{"formula": "MgCd3S2Se2", "sg": "R3m", "case": "+2% biaxial strain in the (0001) plane", "xc": "HSE06", "lattice constant a [Å]": 3.977, "lattice constant c [Å]": 37.64, "density [g/cm³]": 5.639, "mean distance to the nearest neighbour [Å]": 2.758, "shortest distance from Mg to its first shell of neighbours [Å]": 2.683, "longest distance from Mg to its first shell of neighbours [Å]": 2.769}
{"formula": "NiH3", "sg": "Pm-3m", "xc": "PBEsol+DMFT", "largest lasting moment of a d shell in the paramagnet [μB]": 0.049, "largest instantaneous moment of a d shell [μB]": 1.024, "mass enhancement of the quasiparticles": 1.200}